Within r2SCAN+rVV10, a free-standing (001) slab of nonpolar orthorhombic (Pbcn) HfO2 with 2 cation layers (indexed with a = 4.9 Å, b = 5.7 Å, c = 5.2 Å, no adsorbates) (remark: not checked against measurements) is found to have an energy of the crystal that it was cut from relative to the bulk monoclinic (P21/c) phase of 120.4 meV per cation.
a free-standing (001) film of 6 cation layers cut from polar orthorhombic (Pca21) ZrO2 (polar axis c, with 2 HCl taken up on each face per 27 Å² cell, faces named by its polarization as cut) was studied in one-shot HSE06 on r2SCAN+rVV10 orbitals and geometries (remark: not checked against measurements), where its energy of the crystal that it was cut from relative to the bulk monoclinic (P21/c) phase equals 62.4 meV per cation.
a free-standing (101) film of 3 cation layers cut from tetragonal (P42/nmc) Hf0.5Zr0.5O2 (indexed on a 3.6 × 3.6 × 5.2 Å cell, Hf and Zr in alternate planes, with 4 × (O replaced by 2 F) on each face per 45 Å² cell) was studied in LDA on r2SCAN+rVV10 geometries (remark: not checked against measurements), where its energy of the crystal that it was cut from relative to the bulk monoclinic (P21/c) phase equals 84.7 meV per cation.